Calculated properties

Q: What does BEEF-vdW give for LuAg4(110) surface [I4/m, #87] (9.4-Å-thick slab) (remark: doubtful: it includes the strain energy of another functional's geometry)?
A: The specific surface energy is 1.00 J m⁻².

Task: estimate the HSE06 result for a neutral S vacancy defect (Vac_{S}) (next to 4 Cd and 2 Mg) in Mg2Cd2S3Te [Cmmm, #65] (32-atom supercell, referenced to the pure elements) (remark: doubtful: it includes the strain energy of another functional's geometry).
Answer: formation energy 2.66 eV

Q: What does HLE17 give for TlHClBr(010) surface [Cm, #8] (12.5-Å-thick slab)?
A: The E_vac − E_CBM is 2.74 eV.

Task: estimate the HSE06 result for ZrTi2Ni9 [C2/m, #12].
Answer: D(E) averaged from about 0.4 eV below to about 0.4 eV above EF 0.182 states/eV per atom

Q: What does PBEsol give for a neutral H interstitial (H_{i}) in Pt3In [C2/m, #12] (In-rich case, periodic cell with 32 atoms)?
A: The formation energy is 0.13 eV.

Q: What does PET-OMat-S (machine-learned potential) give for Sc2MnRh3 [P-3m1, #164]?
A: The ΔEf is -0.75 eV/atom.

Q: What does r²SCAN+D3(BJ) give for a neutral Mg vacancy defect (Vac_{Mg}) (next to 1 S and 3 Se) in Mg3Zn4S2Se5 [R3m, #160] (42-atom supercell, referenced to the pure elements) (remark: doubtful: it includes the strain energy of another functional's geometry)?
A: The formation energy is 5.64 eV.

Q: What does PBEsol give for Zn3STe2(100) surface [Imm2, #44] (12.4-Å-thick slab)?
A: The E_vac − E_CBM is 3.57 eV.

Q: What does HSEsol give for CsKPdH2(110) surface [I4mm, #107] (12.0-Å-thick slab)?
A: The computed minimum direct band gap is 2.075 eV.

Q: What does HSE06 give for WIr2Al(110) surface [P4/mmm, #123] (4.0-Å-thick slab)?
A: The work function is 4.88 eV.

Q: What does r2SCAN give for the (001) surface of CoPt2 [Cmcm] (7.6 Å film)?
A: The work function is 5.22 eV.

Task: estimate the PBEsol result for a substitutional Sn impurity at the Ga site (Sn_{Ga}) in HfPtGa [P-62c, #190] (sublattice concentration 1/12).
Answer: D(E) averaged from about 0.4 eV below to about 0.4 eV above EF 0.332 states/eV per atom

Q: What does r²SCAN+D4 give for a substitutional Bi impurity at the As site (Bi_{As}) in beta-As2Te3 [R-3m, #166] (sublattice concentration 1/14) (remark: doubtful: it includes the strain energy of another functional's geometry)?
A: The substitution energy is -0.53 eV.

Task: estimate the HSE06 result for YNiSiN(100) surface [P4/nmm, #129] (5.4-Å-thick slab).
Answer: computed band-gap energy 0.00 eV

Q: What does BEEF-vdW give for Gd2AgZn(110) surface [P4/mmm, #123] (7.6-Å-thick slab)?
A: The D(E) averaged from about 0.2 eV below to about 0.2 eV above EF is 1.643 states/eV per atom, the spin polarization near the Fermi level is -31.50 % and the largest atomic spin magnetic moment is 6.833 Bohr magnetons.

Task: estimate the PET-MAD-S 1.6 (machine-learned potential) result for Sc2BiTe [R-3m, #166].
Answer: Hill shear modulus 33.02 GPa, VRH Young's modulus 83.52 GPa, elastic modulus C11 102.0 GPa, elastic modulus C12 32.35 GPa, elastic modulus C13 44.08 GPa and elastic modulus C33 87.55 GPa

Q: What does r2SCAN give for a (110) film of MgSc3In2 (about 8 Å thick)?
A: The work function is 4.04 eV.

Task: estimate the HSE06 result for ordered HfAs0.5P0.5(11-20) surface [R3m, #160] (5.5-Å-thick slab).
Answer: work function 4.21 eV

Task: estimate the HSE06 result for AgCuAl2Te4(100) surface [I-42m, #121] (9.1-Å-thick slab).
Answer: mean nearest-neighbor separation 2.564 Å, separation of the film's two opposite outermost atomic planes 9.552 Å and minimum interatomic distance 2.423 Å

Q: What does MACE-MPA-0 (machine-learned potential) give for Ta2W2Mo [R-3m]?
A: The lowest zone-centre optic mode frequency (negative when imaginary) is 148.5 cm-1.

Q: What does PBEsol give for Sr3Mg2Zn7 [C2/m]?
A: The average volume per atom is 21.1 Å³/atom.

Task: estimate the HSE06 result for a substitutional Ga impurity at the Au site (Ga_{Au}) in Au2Cu [I4/mmm, #139] (sublattice concentration 1/18).
Answer: substitution energy -0.23 eV

Task: estimate the LDA result for a neutral N vacancy defect (Vac_{N}) in Zn4P6N12Se [I-43m, #217] (46-atom supercell).
Answer: M_tot per cell 1 Bohr magnetons and largest atomic spin magnetic moment 0.333 Bohr magnetons

Task: estimate the r2SCAN result for a substitutional As impurity at the P site (As_{P}) (7-fold site) in Sc3P2 [Pnma, #62] (sublattice concentration 1/16).
Answer: D(E) averaged from about 0.4 eV below to about 0.4 eV above EF 0.678 states/eV per atom